AgAlSnS4 (I-4) by hybrid DFT (HSE06) → theoretical smallest direct gap 2.85 eV
AlSe4Cl4 (Pca21) by hybrid DFT (HSE06) → theoretical smallest direct gap 1.96 eV, theoretical band gap with SOC 1.95 eV, ρ 2.75 g/cc, energy above the lowest-energy combination of other phases -14 meV per atom
rock-salt SrSe (No. 225) by hybrid DFT (HSE06) → theoretical smallest direct gap 3.70 eV; vs expt.: smallest direct gap 4.47 eV (NaCl structure, 2 K, at X)
wurtzite-derived Mg2SbN3 (No. 36) by hybrid DFT (HSE06) → theoretical smallest direct gap 2.70 eV, theoretical band gap with SOC 2.70 eV
Cu2SiSe3 (No. 9) by hybrid DFT (HSE06) → theoretical smallest direct gap 1.50 eV, ρ 5.16 g/cc, energy above the lowest-energy combination of other phases -19 meV per atom; vs expt.: density 5.237 g/cm³ (β, monoclinic, X-ray density)
ZnGeAsP (I212121) by hybrid DFT (HSE06) → theoretical smallest direct gap 1.63 eV, theoretical band gap with SOC 1.58 eV, ρ 4.73 g/cc, energy above the lowest-energy combination of other phases 7 meV per atom
Sc4Zr3O12 (No. 2) by hybrid DFT (HSE06) → theoretical smallest direct gap 5.87 eV, theoretical band gap with SOC 5.82 eV
CuBTeSe (No. 9) by hybrid DFT (HSE06) → theoretical smallest direct gap 1.97 eV, theoretical band gap with SOC 1.89 eV